{"compound": "amorphous InGaZnO4 (a-InGaZnO4)", "system": "H atom (neighbours Zn at 1.75 Å (which has 4 O); nearest O at 2.52 and 2.56 Å) with the most spin in its sphere at interstitial H (charge 0; as H on metal; nearest metals Zn at 1.8 Å, Zn at 2.3 Å, In at 3.2 Å, Ga at 3.2 Å and In at 3.3 Å)", "method": "LAK on r²SCAN geometries", "remark": "a learned potential made the glass; the structure isn't a minimum in HSE06; this form is never the stable one in HSE06", "site-projected s spin magnetisation (PAW sphere) [electrons]": 0.269}